First-principles data

Q: What does r2SCAN give for Ir on Si's site in alpha-quartz SiO2 in P3221 (net spin 3 μB at charge 0 and 2 μB at charge -1, in a metastable form at charge -1) (remark: such values missed their lab check)?
A: The E_rel (q = 0, from the q = -1 geometry) is 1.03 eV, the HR factor, q = 0, starting at the q = -1 geometry is 42, the effective phonon energy at charge 0, 0/-1 configuration coordinate is 18 meV, the E_rel (q = -1, from the q = 0 geometry) is 0.99 eV, the HR factor, q = -1, starting at the q = 0 geometry is 36 and the effective phonon energy at charge -1, 0/-1 configuration coordinate is 20 meV.